Simulation summary

Crystal & Space group & System & Method & Remark & Result \\
\hline
Li$_{2}$Sc$_{3}$P$_{3}$S & P3m1, #156 & - & r2SCAN & - & volume 17.5 Å³/atom \\
Na$_{2}$BaMgI$_{6}$ & P2$_{1}$, #4 & - & r2SCAN & without LO-TO splitting & highest zone-center phonon frequency 214 cm-1 \\
NaV$_{4}$O$_{8}$ & I$\bar{4}$, #82 & - & r2SCAN & - & density 4.12 g/cm³; energy above competing phases 34 meV/atom; cohesive energy 5.86 eV/atom; states at Fermi level 0.24 per eV per atom \\
CuPdTe3 & C2/m & - & r²SCAN+rVV10 & - & formation energy -0.12 eV/atom \\
PtOF2 & Pbcn & - & r²SCAN+rVV10 & - & volume 11.4 Å³/atom \\
CoC & P$\bar{3}$m1, #164 & - & r²SCAN+rVV10 & the magnetic order is undecided & largest atomic moment 1.96 μB; magnetisation 1.14 T; size of the spin polarisation at Fermi level 54 %; lead of parallel spins over the best other order 0.0 meV per magnetic atom \\
Ag2TiSnO6 & P2/m & - & r²SCAN+rVV10 & - & volume 12.1 Å³/atom \\
Nb4VN5 & P63/mmc & (10-10) surface & r2SCAN & - & work function 4.88 eV \\